Computed values

When Zr₂HfN in C2 (uniaxial [100] strain of +0.5%) is calculated with DFT-HSE06, the density of states within about 0.2 eV of the Fermi level is 0.233 states/eV per atom, the energy relative to the unstrained cell is 0.279 meV/atom and the uniaxial stress, positive in tension is 0.993 GPa. When NiIr₂Zr in P4/mmm is calculated with DFT-PBEsol, the density of states within about 0.2 eV of the Fermi level is 0.787 states/eV per atom, the mean Fermi velocity is 3.895 10⁵ m/s, the shear modulus (Hill average) is 133.0 GPa, the Young's modulus (Hill average) is 340.6 GPa, the elastic constant C11 is 398.8 GPa and the elastic constant C12 is 176.5 GPa. When Y₂SiAlC in P4/mmm is calculated with WC, the density of states within about 0.2 eV of the Fermi level is 0.482 states/eV per atom. We ran PBEsol+SOC on NbPt2 in Immm (on the lattice of NbCo2) and found that its density of states within about 0.2 eV of the Fermi level is 0.461 states/eV per atom. We ran MS0 on AuZr₂B₂ in Cmmm and found that its density of states within about 0.2 eV of the Fermi level is 0.457 states/eV per atom. When Sn₂Pd₃Mg₂ in R3m is calculated with DFT-r2SCAN, the density of states within about 0.2 eV of the Fermi level is 0.368 states/eV per atom. When Al₂In₂N₃P in P3m1 is calculated with rMS-RPBEl, the density of states within about 0.2 eV of the Fermi level is 0.163 states/eV per atom. We ran DFT (LDA) on Au₇Ni in Fm3̄m and found that its density of states within about 0.2 eV of the Fermi level is 0.384 states/eV per atom. We ran DFT-PBEsol on Ga₂NbMg in P4/mmm (fixed MgZrGa₂ cell) and found that its density of states within about 0.2 eV of the Fermi level is 0.585 states/eV per atom and its mean Fermi velocity is 5.090 10⁵ m/s. We ran r2SCAN+rVV10 on NiRu₂W in P4/mmm (fixed NbRu₂Ni cell) and found that its density of states within about 0.2 eV of the Fermi level is 0.549 states/eV per atom, its mean Fermi velocity is 4.827 10⁵ m/s and its largest spin moment on one atom is 0.000 μB. We ran TPSS on rock-salt zirconium nitride in Fm3̄m (uniaxial [111] strain of +1.5%) and found that its density of states within about 0.2 eV of the Fermi level is 0.333 states/eV per atom and its mean Fermi velocity is 10.01 10⁵ m/s. We ran DFT-PBEsol on Sc2Te in I4/mmm (+1.5% biaxial strain in the (001) plane) and found that its density of states within about 0.2 eV of the Fermi level is 1.000 states/eV per atom, its energy relative to the unstrained cell is 3.986 meV/atom and its mean in-plane stress, positive in tension is 1.828 GPa. We ran DFT-PBEsol on InTi₂ in P6₃/mmc and found that its density of states within about 0.2 eV of the Fermi level is 1.342 states/eV per atom, its shear modulus (Hill average) is 53.63 GPa, its Young's modulus (Hill average) is 139.4 GPa, its elastic constant C11 is 196.6 GPa, its elastic constant C12 is 113.4 GPa and its elastic constant C13 is 48.66 GPa. When ZnBaSi in P6₃/mmc is calculated with DFT-HSE06, the density of states within about 0.2 eV of the Fermi level is 0.130 states/eV per atom. We ran TPSS on Zn₂Co₂Ge in P3̄m1 and found that its density of states within about 0.2 eV of the Fermi level is 0.616 states/eV per atom. We ran TPSS on Al₅RhMoNb in Pmm2 and found that its density of states within about 0.2 eV of the Fermi level is 0.553 states/eV per atom. When MoWSiGe₃ in Cm (uniaxial [100] strain of +0.5%) is calculated with HSEsol, the density of states within about 0.2 eV of the Fermi level is 0.076 states/eV per atom, the energy relative to the unstrained cell is 0.490 meV/atom and the uniaxial stress, positive in tension is 2.226 GPa. When RuYP in P6̄2m is calculated with DFT-HSE06, the density of states within about 0.2 eV of the Fermi level is 0.223 states/eV per atom. When CdZnMg₃ in Imm2 (at a pressure of 0.5 GPa) is calculated with DFT-HSE06, the density of states within about 0.2 eV of the Fermi level is 0.263 states/eV per atom. When SnPd in Cmcm is calculated with DFT (LDA), the density of states within about 0.2 eV of the Fermi level is 0.373 states/eV per atom and the mean Fermi velocity is 7.678 10⁵ m/s. When CrB-type YGe in Cmcm (-3.6% uniaxial strain along [100]) is calculated with DFT-r2SCAN, the density of states within about 0.2 eV of the Fermi level is 0.512 states/eV per atom, the mean Fermi velocity is 4.534 10⁵ m/s and the uniaxial stress, positive in tension is -4.396 GPa. We ran r2SCAN-L on ZnPtRhMn in F4̄3m and found that its density of states within about 0.2 eV of the Fermi level is 0.454 states/eV per atom, its mean Fermi velocity is 3.803 10⁵ m/s, its spin polarisation near the Fermi level is 34.02 % and its largest spin moment on one atom is 3.770 μB. When Mo₃NbTi in R3m is calculated with rev-vdW-DF2, the density of states within about 0.2 eV of the Fermi level is 0.669 states/eV per atom. When AlMgZr₂ in Pmmm (fixed Zr₂ZnAl cell) is calculated with MS-B86bl, the density of states within about 0.2 eV of the Fermi level is 0.747 states/eV per atom and the mean Fermi velocity is 3.377 10⁵ m/s. When CoTi₂H₂ in I4/mmm is calculated with rev-vdW-DF2, the density of states within about 0.2 eV of the Fermi level is 0.658 states/eV per atom, the spin polarisation near the Fermi level is 28.03 % and the largest spin moment on one atom is 0.703 μB. We ran DFT-r2SCAN on Pd₃CdMgSi in R3m (uniaxial [11̄00] strain of -1.6%) and found that its density of states within about 0.2 eV of the Fermi level is 0.197 states/eV per atom, its energy relative to the unstrained cell is 2.043 meV/atom and its uniaxial stress, positive in tension is -2.517 GPa. We ran HISS on HgNiYGe₂ in I4̄m2 ((001) in-plane biaxial strain of +2.25%) and found that its density of states within about 0.2 eV of the Fermi level is 0.184 states/eV per atom, its energy relative to the unstrained cell is 9.611 meV/atom and its mean in-plane stress, positive in tension is 3.405 GPa. When Pt2RhCu5 in I4/mmm is calculated with DFT (LDA), the density of states within about 0.2 eV of the Fermi level is 0.872 states/eV per atom. We ran DFT-HSE06 on Pd₄HfMg₃ in P4/mmm and found that its density of states within about 0.2 eV of the Fermi level is 0.389 states/eV per atom. We ran DFT-PBEsol on PdCa₂Ge in Amm2 and found that its density of states within about 0.2 eV of the Fermi level is 0.652 states/eV per atom, its mean Fermi velocity is 3.935 10⁵ m/s, its shear modulus (Hill average) is 16.28 GPa, its Young's modulus (Hill average) is 43.69 GPa, its Drude plasma energy (mean over directions) is 3.853 eV and its resistivity times mean free path, ρλ (mean over directions) is 16.53 10⁻¹⁶ Ω m². When Cu₂BaBP in I4mm (fixed BaIr₂BP cell) is calculated with OFR2, the density of states within about 0.2 eV of the Fermi level is 0.447 states/eV per atom. When PdSrSi in P6₃/mmc is calculated with optPBE-vdW, the density of states within about 0.2 eV of the Fermi level is 0.969 states/eV per atom.